isolated Cu adatom on Co(101̄0); RPBE; d_min(adatom–Co) at the saddle point of the lowest-energy hopping path: 2.28 angstrom; saddle-point height over the outermost atom of the clean surface, lowest-energy hopping path: 1.50 angstrom; Bader charge at the transition state of the lowest-barrier hop: -0.02 e; magnitude of the Hirshfeld atomic spin population N↑ − N↓ of the adatom at the easiest hop's saddle point: 0.07 μB